Calculated properties

formula & space group & case & functional & remark & isotropic hyperfine interaction with the ²⁹Si nucleus [MHz] & A_dip(²⁹Si) (A∥ = A_iso + 2A_dip) [MHz] \\
\hline
beta-silicon nitride & - & substitutional yttrium on the silicon site, charge +1, spin 1, about Cs symmetry, nucleus: Si with 4 N at 1.69 to 1.78 Å, 1.78 Å from the atom with the most spin & DD-PBE0 on HSE06 geometries & the isotropic part lacks core polarization & 17.6 & -1.09 \\
diamond cubic Si & Fd-3m & Al on Si's site next to a vacancy of Si, charge 0, spin 1/2, about C2h symmetry, nucleus: Si with 4 Si at 2.35 to 2.36 Å, 3.96 Å from the atom with the most spin, mean of 4 alike & DD-PBE0 on HSE06 geometries & sensitive to the k-mesh; the isotropic part lacks core polarization & -6.95 & -2.96 \\